Calculated properties

Fe₂AsCl, free-standing 2D crystal, uniaxially strained by -1.6% along a shortest lattice vector by DFT-PBEsol -> computed band gap 0.0 eV